Calculated properties

Formula & Symmetry & System & Functional & Isotropic ¹³C hyperfine coupling a [MHz] & Axial ¹³C hyperfine coupling b (A∥ = a + 2b) [MHz] & Net spin on the atom (in its Voronoi cell) [electrons] \\
\hline
cubic diamond (C) & - & substitutional aluminum complexed with the carbon self-interstitial, charge 0, spin 1/2, about C1 symmetry, nucleus: C with 4 C at 1.48 to 1.60 Å, 2.16 Å from the atom with the most spin & DD-PBE0 on HSE06 geometries & 56.2 & 5.73 & 0.043 \\
3C-SiC & F-43m & P on Si's site next to a vacancy of C, 3C polytype, charge +2, spin 1/2, about C3v symmetry, nucleus: C with 4 Si at 1.88 to 1.89 Å, 4.68 Å from the atom with the most spin, mean of 3 alike & PBEsol on HSE06 geometries & 4.10 & 1.53 & 0.014 \\